First-principles data

Formula	Symmetry	Functional	Result	experimental value
1T-HfS$_2$	P$\bar{3}$m1, #164	PBE+D3(BJ)	B$_0$ 40 GPa	bulk modulus = 31.9 GPa
Ba3Sr3Ge2S2	P-4m2	DFT (PBE)	V/N 38.8 Å^3/atom	-